Computed values

We ran HSE06 on the fluorine-nitrogen pair (F_C–N_i) in 4H-SiC (P6_3mc, hexagonal) (4H polytype, charge +1, spin 1/2, on the hexagonal site of C, about Cs symmetry, nucleus: C with 4 Si at 1.87 to 1.90 Å, 2.53 Å from the atom with the most spin) (remark: a lower, rearranged state exists) and found that its smallest-magnitude principal value of the ¹³C hyperfine tensor is 22.8 MHz, its ¹³C hyperfine tensor eigenvalue with the second-largest absolute value is 23.0 MHz, its largest-magnitude principal component of the carbon-13 HFC tensor is 51.5 MHz and its part of the ¹³C hyperfine constant a_iso due to core-electron spin polarization is -9.76 MHz.
When CoCp adsorbed on Si-terminated CoSi2(111) is calculated with r²SCAN+rVV10//rev-vdW-DF2 (remark: the same calculation in rev-vdW-DF2 missed its lab check), the formation energy E_f with respect to solid cobalt and gaseous CH4 and H2 is 4.70 eV.
When the reaction MoF6* → MoF5* + F* on Si-terminated tetragonal MoSi2(112) is calculated with harmonic transition-state theory on rev-vdW-DF2 (remark: this method missed its lab check on barriers; the saddle is mainly another motion than the bond's breaking), the decadic logarithm of the forward rate coefficient in s⁻¹ at 200 °C is 9.2, the decadic logarithm of the forward rate coefficient in s⁻¹ at 300 °C is 9.8, the decadic logarithm of the forward rate coefficient in s⁻¹ at 400 °C is 10.2, the log10 of the reverse rate constant in s⁻¹ at 300 °C, per site at unit coverages is 0.4 and the log10 of the reactive sticking probability at 300 °C is 0.0.
When argon hopping between interstitial positions in Mo (Im-3m, cubic) is calculated with r²SCAN (remark: not checked against measurements), the migration barrier for 3D diffusion without ZPE correction is 0.20 eV and the activation barrier for 3D migration including zero-point vibrational energy is 0.18 eV.
We ran LDA on wurtzite Al0.67Sc0.33N with Y on 12.5% of the cation sites (stress-free, one quasi-random Al26Sc16Y6N48 cell, single domain) (remark: the same calculation in r2SCAN+rVV10 missed its lab check) and found that its piezoelectric charge constant d33 is 48.4 pm/V, its piezoelectric charge constant d31 is -17.6 pm/V, its piezoelectric charge constant d15 is -2.5 pm/V and its substrate-clamped piezoelectric response d33,f along c is 19.22 pm/V.
We ran HSE06 on near-interface oxygen vacancy in a-Al2O3/a-InGa3Zn2O8 (a-Al2O3 side, 0.7 Å from interface 1, site with 3 Al nearest neighbors) (remark: one site in one model) and found that its net magnetic moment (spin only) in charge state +2 is 0.00 μB and its R_min(Al-Al) across the vacancy (charge +2) is 3.04 Å.
We ran harmonic transition-state theory on RPBE//rev-vdW-DF2 on the reaction Mo((CH3)3CN)(N(CH3)2)* → Mo(N(CH3)2)* + (CH3)3CN* on Si-terminated Mo5Si3(110) (remark: no saddle was found on the path) and found that its log10 of the reverse rate constant in s⁻¹ at 300 °C, per site at unit coverages is 5.1.
We ran PBEsol ΔSCF on r²SCAN+rVV10 geometries on a Co atom (in C10H8Co; bonded to 10 C, and to Co of the surface) of reacted CoCp2 (split into C10H8Co (on Co) and 2 × H (on Co)) on bare Co(0001) (coverage 1.19 per nm²) (remark: its lab check passed, but had no case like this; its calibration, in a metal, may not carry over; other products may be lower; less sure for a transition metal in a compound) and found that its Co 2p3/2 core-electron binding energy (CEBE) from EF on a scale anchored to one measured line is 779.49 eV.
When a (101) superlattice of rutile TiO2 and SnO2 (2 and 1 cation planes in turn, stress-free, space group P21/c, the ideal rutile cell's axes, single domain at 0 K and fixed strain) is calculated with PBEsol (remark: the same calculation in r2SCAN+rVV10 missed its lab check; the rutile cell can't hold a distortion that may lower it; undoped rutile TiO2 comes out much too soft), the mean static relative permittivity is 37.3, the out-of-plane static dielectric constant is 31.8, the total (electronic + ionic) dielectric constant along a is 33.6, the total (electronic + ionic) dielectric constant along b is 47.2 and the static dielectric constant along c is 31.2.
We ran optB88-vdW//r²SCAN+rVV10 on the reaction [C2H3O2]* + RuCpEt(CO)2 → [C2H3O2]Ru(C5H5)Et(CO)* + CO (RuCpEt(CO)2 = dicarbonyl(cyclopentadienyl)(ethyl)ruthenium) at a full inhibitor layer of acetic acid (bound by AcOH + NH2* → C2H3O2* + NH3; 4.3 per nm²), less one molecule per cell, on amorphous Si3N4 film surface with NH2 and NH site densities of 4.3 and 4.3 nm⁻², respectively (simulation cell cross-section 1.16 nm²) (remark: not checked against measurements; its edge-sharing tetrahedra may be unusually reactive; one patch of a glass that a learned potential made; the slab has a lower form) and found that its energy of the adsorbed products relative to the separated reactants is 0.85 eV and its ΔE, separated reactants → separated products is 1.18 eV.
We ran LDA on Ruddlesden-Popper Sr2TiO4 ((001) film at +3% biaxial strain, space group Aea2, the ideal Ruddlesden-Popper cell's axes a ≤ b, single domain at 0 K and fixed strain) (remark: the same calculation in r2SCAN+rVV10 missed its lab check; functionals give different space groups; the cell is polar, so this may be a frozen ferroelectric's response) and found that its out-of-plane dielectric constant between fields of ±1 MV/cm is 15.9, its P_ind normal to the film (E = 1 MV/cm) is 1.32 μC/cm2 and its electrostatic energy density stored at 1 MV/cm along the film normal is 0.66 J/cm³.
When a Ga atom (bonded to 4 O; 2.66 Å from the defect) at interstitial H (charge -1; as a hydroxyl; nearest metals Zn at 2.4 Å, Ga at 2.7 Å, In at 2.8 Å, In at 2.9 Å and Zn at 3.3 Å) in amorphous InGaZnO4 is calculated with HSE06 on r²SCAN geometries (remark: such values missed their lab check; a learned potential made the glass; metals trap two of the electrons, and in HSE06 such forms are almost never as stable as charge +1; includes a lasting rearrangement of the glass), the ⁷¹Ga quadrupole coupling constant (C_Q) is 23.0 MHz.